Calculated properties

At the binary-encounter-Bethe (BEB) theory on G0W0 levels//ωB97X-D3(BJ) level, gaseous MoCl3 (name: molybdenum trichloride) (remark: not checked against measurements) shows a total electron-impact ionization cross section at 70 eV of 15.2 Å², a total electron-impact ionization cross section at 100 eV of 14.6 Å², a total electron-impact ionization cross section at 200 eV of 11.4 Å², a total electron-impact ionization cross section at 500 eV of 6.57 Å² and a total electron-impact ionization cross section at 1000 eV of 3.95 Å².

According to r²SCAN-D4//ωB97X-D3(BJ), the reactant complex of the gas-phase oxidative addition Rh(MeCp) + HBr → RhH(MeCp)Br (triplet) (remark: not checked against measurements) has a H_rel (298 K, separated reactants as zero) of -77.1 kJ mol⁻¹.

According to r2SCAN meta-GGA, an O atom (bonded to 2 In and 1 Ga; 3.54 Å from the defect) at an O vacancy (charge +2; the missing O was bonded to 1 In and 2 Ga; nearest metals Ga at 2.1 Å, In at 2.2 Å, Ga at 2.6 Å, Ga at 2.8 Å and In at 3.6 Å) in amorphous indium gallium oxide with an atomic In:Ga ratio of 2:1 (remark: such values missed their lab check; a learned potential made the glass; includes a lasting rearrangement of the glass; the sign means little, as η is near 1) has a ¹⁷O NMR quadrupolar coupling parameter C_Q of -5.08 MHz and a η (EFG) of 0.98.

At the HSE06 hybrid DFT level, Ce on Sr's site in cubic SrTiO3 (Pm-3m) (remark: less sure for a partly filled d or f shell; the host's gap is unsure; not checked against measurements) shows an ε(+2/+1) − E_v of 1.39 eV and an E_c − ε(+2/+1) of 1.95 eV.

At the optB88-vdW//rev-vdW-DF2 level, CCHCHCHCC/Rh(100) (remark: the same calculation in rev-vdW-DF2 missed its lab check) shows an energy of formation from CH4(g) and H2(g) of 5.76 eV.

According to r2SCAN meta-GGA, zinc blende AlN with Sr on 8.33% of the cation sites and Ge on 8.33% of the cation sites (stress-free, one quasi-random Al40Sr4Ge4N48 cell) (remark: not checked against measurements) has an energy relative to the wurtzite phase of 27.4 meV per formula unit.

According to B3LYP-D4/C-PCM, aqueous-phase Si–O bond scission by H3PO4 + H3O⁺ in the SiO2 model cluster Si(OH)F2-OSiH3 (explicit solvation by 3 extra waters, 1 molar etchant in preassociated form, associative channel) (remark: this method missed its lab check) has an increase in Gibbs energy at 25 °C across the pair of points setting the barrier in ωB97M-V of 55.5 kJ mol⁻¹.

According to harmonic transition-state theory on optB88-vdW//rev-vdW-DF2, the reaction O2* → 2 O* on Ir(211) precovered with 1.6 MeCp per nm² (1.82 nm² of surface per periodic cell) (remark: the same calculation in rev-vdW-DF2 missed its lab check on clean surfaces' barriers; any barrier to entering the layer is left out; no saddle was found on the path) has a common logarithm of the reaction probability per surface collision from the gas phase at 300 °C, layer blocking not included of 0.0.